Computed values

crystal, space group, case, method, remark, result
diamond-cubic Ge, Fd-3m, "Hg on Ge's site, at the measured lattice, charge -1, spin 1/2, about Cs symmetry, nucleus: Hg with 4 Ge at 2.50 to 2.59 Å, part of the defect, 2.59 Å from the atom with the most spin", DD-PBE0 on HSE06 geometries, probably depends on the cell's size; sensitive to the k-mesh; the isotropic part lacks core polarization, isotropic ¹⁹⁹Hg hyperfine coupling a -166 MHz; anisotropic ¹⁹⁹Hg hyperfine constant b (A∥ = a + 2b) 92.7 MHz
polar orthorhombic hafnia, Pca21, "indium-on-hafnium substitution, charge -2, spin 1/2, about C1 symmetry, nucleus: O with 3 Hf at 2.05 to 2.14 Å, 2.55 Å from the atom with the most spin", hybrid DFT (HSE06), this charge is never the stable one; the electron may be partly the host's own, ¹⁷O A-tensor eigenvalue of smallest magnitude -63.2 MHz; ¹⁷O principal hyperfine coupling constant (middle by magnitude) -63.4 MHz; oxygen-17 hyperfine interaction tensor eigenvalue farthest from zero -75.0 MHz; A_iso^core(¹⁷O) 1.78 MHz
antipolar orthorhombic (Pbca) HfO2 with Sc on 6.25% of the cation sites and compensating vacancies on 1.56% of the O sites, -, "clamped to the polar phase's (001) plane at +3% biaxial strain, in its own lowest orientation, one quasi-random Hf30Sc2O63 cell", r2SCAN+rVV10, -, "cell volume per cation 33.93 Å³; σ_in-plane, mean (+ tensile, − compressive) 10.9 GPa"
"thermal ALD of Ni on Ni(111) from Ni(tmeda)Cl2, then Si2H6", -, "doses: 10 Pa for 2 s then 100 Pa for 10 s, with 5 s purges, tmeda: tetramethylethylenediamine", a mean-field microkinetic model on RPBE//rev-vdW-DF2 (worse than guessing on published processes), "this model missed its lab check; the model has no sink for the precursor's carbon, so any that stays limits growth; some by-products' volatility is assumed; the precursor may be bound too weakly, as this method favours another spin; unlimited, CVD-like growth from an endless supply of gas, with solid C favoured", net number of Ni atoms deposited per unit area per cycle at 400 °C 5.0 atoms/nm²
4H-silicon carbide, -, "complex of a magnesium-on-silicon substitution and a magnesium-on-silicon substitution, 4H polytype, charge 0, spin 2, on the hexagonal site of Si and the quasi-cubic site of Si, about C1 symmetry, nucleus: Mg with 4 C at 2.06 to 2.13 Å, part of the defect, 2.06 Å from the atom with the most spin", DD-PBE0 on HSE06 geometries, a state with opposed spins is lower; the ground state is unsure, ²⁵Mg NQCC -6.13 MHz; net unpaired spin inside the atomic Voronoi polyhedron 0.129 electrons
MnCl2(10-14) surface, -, "reaction Mn(N2H4)* + 2 Cl* → Mn vacancy + MnCl2(N2H4)(g) at a top Mn atom (originally bonded to 5 Cl), 1.58 nm² supercell", r2SCAN+rVV10, not checked against measurements, ΔE_des of the etch product 2.80 eV
a bilayer of α-In2Se3-type In2S3 (fourfold side up) on α-In2Se3-type In2S3 (fourfold side down) sliding from AbBcA BaCcB to AbBcA CbAaC stacking, -, "at -4% biaxial strain, sites lettered from the bottom, anions in capitals", DFT (LDA), not checked against measurements, "C11 (2D, monolayer) 104.7 N/m; C12 (2D, monolayer) 46.0 N/m"
the gas-phase reaction Hf(CH3O)3Cp + SiH(OSiH3)3 → HfH(CH3O)2Cp + Si(OCH3)(OSiH3)3, -, second reactant: a molecular model of a hydride; surface modeled: silica, ωB97M-V//ωB97X-D3(BJ), not checked against measurements, heat of reaction ΔH at 298 K 27.9 kJ/mol; ΔG_r at 1 bar and 100 °C 23.7 kJ/mol; ΔG_r at 1 bar and 200 °C 22.6 kJ/mol; ΔG_r at 1 bar and 300 °C 21.4 kJ/mol; ΔG_r at 1 bar and 400 °C 20.2 kJ/mol
amorphous Ga-Zn oxide (Ga:Zn = 2:1), -, "Ga atom (bonded to 5 O; 3.51 Å from the defect) at an O vacancy (charge +2; the missing O was bonded to 3 Ga; nearest metals Ga at 2.0 Å, Ga at 2.5 Å, Ga at 3.1 Å, Ga at 3.5 Å and Ga at 3.5 Å)", DFT (r2SCAN), such values missed their lab check; a learned potential made the glass, NQCC C_Q for Ga-71 21.4 MHz; η (EFG) 0.30
monoclinic zirconium dioxide, P21/c, "ruthenium-on-zirconium substitution, charge 0, spin 1, about C1 symmetry, nucleus: Zr with 7 O at 2.05 to 2.26 Å, 3.17 Å from the atom with the most spin", PBEsol on HSE06 geometries, hardly checked against measurements for such a metal; the isotropic part lacks core polarization, ⁹¹Zr dipolar hyperfine term T (A∥ = a_iso + 2T) -1.22 MHz
homogeneous gas reaction in which WH2(O)F2 and BH3 swap ligands to yield WH3(O)F and BH2F, -, -, PBE0-D3(BJ)//ωB97X-D3(BJ), not checked against measurements, heat of reaction ΔH at 298 K -61.4 kJ/mol
the reaction Ru(acac)2(CO)2* → Ru(acac)2(CO)* + CO* on Ru(10-15) precovered with 5.9 Si per nm², -, "1.69 nm² cell, acac: acetylacetonate", harmonic transition-state theory on rev-vdW-DF2, "this method missed its lab check on clean surfaces' barriers; may be too fast, as any rise to the separated fragments isn't counted", decadic logarithm of the forward rate coefficient in s⁻¹ at 200 °C 12.4; decadic logarithm of the forward rate coefficient in s⁻¹ at 300 °C 12.4; decadic logarithm of the forward rate coefficient in s⁻¹ at 400 °C 12.4; log10 of the reactive sticking probability at 300 °C 0.0